DFT results

| Formula | Space group | Functional | Ionization potential [eV] |
|---|---|---|---|
| orthorhombic AlO₄W (010) | Cmmm | r2SCAN+U | 6.26 |